DFT results

We ran optB88-vdW//rev-vdW-DF2 on the reaction Co(iPr-amd)2* → Co(CH3CH(CH3)NC(CH3)NC(CH3)CH3)(iPr-amd)* + H* on Co/Si-terminated CoSi(100) precovered with 5.1 Cl per nm² (1.56 nm² cell, iPr-amd: N,N'-diisopropylacetamidinate) (remark: the same calculation in rev-vdW-DF2 missed its lab check on clean surfaces' barriers; it binds differently on the clean surface) and found that its transition-state destabilization relative to the clean surface, both energies referenced to the gas (positive = less stable) is 2.45 eV.

When H$_{2}$O(ads) → OH(ads) + H(ads) on Ru(10-15) with 2.2 nm⁻² of preadsorbed trimethylenemethane (1.35 nm² cell, tmm: trimethylenemethane) is calculated with optB88-vdW//rev-vdW-DF2 (remark: the same calculation in rev-vdW-DF2 missed its lab check on clean surfaces' barriers; the layer has a lower arrangement that the search missed; counts from the reactant's rearranged layer; the search may have missed a lower arrangement of the layer), the transition-state destabilization relative to the clean surface, both energies referenced to the gas (positive = less stable) is 0.36 eV.

When the reaction Ir(CH2CHCHCH2)(Cp)* → Ir(CH2CHCHCH2)* + (Cp)* on Ir(111) precovered with 1.9 (Cp) per nm² (periodic surface cell of 1.61 square nanometres) is calculated with rev-vdW-DF2 (remark: this method missed its lab check on clean surfaces' barriers; the layer has a lower arrangement that the search missed; DFT didn't follow the whole path; it binds differently on the clean surface; the clean surface's value is doubtful), the transition-state destabilization relative to the clean surface, both energies referenced to the gas (positive = less stable) is 0.52 eV.

We ran rev-vdW-DF2 on the bond-breaking step MoBr$_{4}$* → MoBr$_{3}$* + bromine adatom on molybdenum (110) with a preadsorbed CO density of 10.7 nm⁻² (periodic surface cell of 1.12 square nanometres) (remark: this method missed its lab check on clean surfaces' barriers; the clean surface's value is doubtful; it binds differently on the clean surface) and found that its transition-state destabilization relative to the clean surface, both energies referenced to the gas (positive = less stable) is 4.84 eV.

We ran r2SCAN+rVV10//rev-vdW-DF2 on H loss from SiH$_{3}$Cl* to give SiH$_{2}$Cl* and H* on the Si-terminated (110) facet of Mo$_{3}$Si already carrying 7.4 Br adatoms per nm² (periodic surface cell of 1.35 square nanometres) (remark: the same calculation in rev-vdW-DF2 missed its lab check on clean surfaces' barriers; the layer rearranges into a higher form than its reference, and a lower one may exist; it binds differently on the clean surface) and found that its transition-state destabilization relative to the clean surface, both energies referenced to the gas (positive = less stable) is 2.09 eV.

When the reaction Al(CH3CH(CH2)CH3)3* → Al(CH3CH(CH2)CH3)2* + CH3CH(CH2)CH3* on Al/Ni-terminated NiAl(110) precovered with 1.2 iPr-amd per nm² (1.64 nm² cell, iPr-amd: N,N'-diisopropylacetamidinate) is calculated with optB88-vdW//rev-vdW-DF2 (remark: the same calculation in rev-vdW-DF2 missed its lab check on clean surfaces' barriers; getting through the layer probably has a higher barrier; it binds differently on the clean surface), the transition-state destabilization relative to the clean surface, both energies referenced to the gas (positive = less stable) is 0.63 eV.

When the reaction Si2Cl6* → 2 SiCl3* on Ni/Si-terminated NiSi(111) precovered with 5.2 Cl per nm² (periodic surface cell of 1.16 square nanometres) is calculated with optB88-vdW//rev-vdW-DF2 (remark: the same calculation in rev-vdW-DF2 missed its lab check on clean surfaces' barriers; the search may have missed a lower arrangement of the layer; only an estimate, as no saddle converged; the clean surface's value is doubtful), the transition-state destabilization relative to the clean surface, both energies referenced to the gas (positive = less stable) is 1.94 eV.

We ran rev-vdW-DF2 on the elementary step HCOOH* → COOH* + H* on Rh(111) precovered with 1.9 cyclopentadienyl groups per nm² (periodic surface cell of 1.57 square nanometres) (remark: this method missed its lab check on clean surfaces' barriers; the clean surface's cell may differ in width; the clean surface's value is doubtful) and found that its transition-state destabilization relative to the clean surface, both energies referenced to the gas (positive = less stable) is 0.03 eV.

When the reaction Ti(CH3CH(CH3)O)4* → Ti(CH3CH(CH3)O)3(CH3C(CH3)O)* + H* on Si-terminated C54-TiSi2(111) precovered with 8.8 Si per nm² (periodic surface cell of 1.82 square nanometres) is calculated with r2SCAN+rVV10//rev-vdW-DF2 (remark: the same calculation in rev-vdW-DF2 missed its lab check on clean surfaces' barriers; the barrier may be too high, as the path starts above the reactants' lowest state; the search may have missed a lower arrangement of the layer; it binds differently on the clean surface), the transition-state destabilization relative to the clean surface, both energies referenced to the gas (positive = less stable) is 0.67 eV.

We ran RPBE//rev-vdW-DF2 on the reaction Co(tmeda)Cl2* → Co(CH3N(CH2)CH2CH2N(CH3)CH3)Cl2* + H* on Si-terminated CoSi2(111) precovered with 6.1 Co per nm² (1.49 nm² cell, tmeda: tetramethylethylenediamine) (remark: the barrier may be too high, as the path starts above the reactants' lowest state; the clean surface was searched harder than the layer; the clean surface's value is doubtful; it binds differently on the clean surface) and found that its transition-state destabilization relative to the clean surface, both energies referenced to the gas (positive = less stable) is 0.07 eV.

When the reaction SiH$_{3}$CH$_{3}$* → CH$_{3}$* + SiH$_{3}$* on Si-terminated tetragonal MoSi$_{2}$(112) precovered with 12.1 O per nm² (periodic surface cell of 1.24 square nanometres) is calculated with r2SCAN+rVV10//rev-vdW-DF2 (remark: the same calculation in rev-vdW-DF2 missed its lab check on clean surfaces' barriers; the layer has a lower arrangement that the search missed; the surface itself rearranges; may include a further rebuilding of the surface; only an estimate, as no saddle converged; it binds differently on the clean surface), the transition-state destabilization relative to the clean surface, both energies referenced to the gas (positive = less stable) is -0.50 eV.

When the reaction SiCl* + H* → HCl* + Si* on Ni-terminated δ-Ni2Si(100) (axes b < a < c) precovered with 15.3 Si per nm² (periodic surface cell of 1.05 square nanometres) is calculated with optB88-vdW//rev-vdW-DF2 (remark: the same calculation in rev-vdW-DF2 missed its lab check on clean surfaces' barriers; the barrier may be too high, as the path starts above the reactants' lowest state; it binds differently on the clean surface), the transition-state destabilization relative to the clean surface, both energies referenced to the gas (positive = less stable) is 0.90 eV.